DFT results

Task: estimate the r²SCAN result for CdCoO2 (space group R-3m).
Answer: volume 11.2 A^3/atom

Task: estimate the r²SCAN result for V5B6 (space group I41/amd).
Answer: bulk modulus 292 GPa

Task: estimate the r²SCAN result for a (101)-oriented orthorhombic GeRh surface.
Answer: surface energy 1.57 J/m2

Q: What does r²SCAN give for Al3BiTe6 (space group P-31c)?
A: The volume is 45.5 A^3/atom.

Task: estimate the r²SCAN result for a (111)-oriented AsGeNi4 surface (space group Pnma) (spin-unpolarized).
Answer: work function 4.83 eV

Q: What does r2SCAN+rVV10 give for Pt14Te25 (space group P3)?
A: The magnetic moment is 0.00 μB/atom.

Task: estimate the r²SCAN result for S20Zn21 (space group Cm).
Answer: magnetic moment 0.00 μB/atom

Q: What does the study of doping limits (r2SCAN+rVV10, against HSE06's band edges) give for SiSe (space group Cmc21)?
A: The p-type Fermi-level pinning energy above the valence-band maximum is -0.80 eV and the E_CBM − E_pin for n-type doping is 0.00 eV.